B solute diffusion along the fcc-Rh Σ7 (321)/[1̄11] symmetric tilt GB was studied in r2SCAN (remark: this method missed its lab check), where its relative stability of substitutional B (energy above the lowest-energy B state there) equals 0.93 eV and its energy of interstitial B above the most favourable B configuration there equals 0.00 eV.